Calculated properties

compound  case  method  remark  result
solid Mg(C9H15BN)2 (C9H15BN has SMILES CC1=CB(N(C)C)C=C(C)[CH-]1)  molecular solid, P21/c, 2 f.u. per primitive cell  rev-vdW-DF2  this method missed its lab check on differences between like compounds; this functional's sublimation energies depend on the pseudopotentials  E_sub (no ZPE or thermal corrections) 131.8 kJ mol⁻¹; ΔH_sub(298 K) 126.9 kJ mol⁻¹; cohesive energy of the crystal relative to unrelaxed molecules 134.1 kJ mol⁻¹; energy change on relaxing an isolated molecule from its crystal geometry -2.3 kJ mol⁻¹
solid In2(C8H5F3NO)2(OtBu)4 (C8H5F3NO has SMILES [O-]C(=Cc1ccccn1)C(F)(F)F)  molecular crystal, P21/c symmetry, primitive-cell Z = 4, hypothetical structure with the Al analogue as template  rev-vdW-DF2  this method missed its lab check on differences between like compounds; this functional's sublimation energies depend on the pseudopotentials  E_sub (no ZPE or thermal corrections) 168.6 kJ mol⁻¹; estimated sublimation enthalpy ΔH_sub at 298 K (static ΔE_sub − 2RT) 163.7 kJ mol⁻¹; cohesive energy of the crystal relative to unrelaxed molecules 180.2 kJ mol⁻¹; energy change on relaxing an isolated molecule from its crystal geometry -11.6 kJ mol⁻¹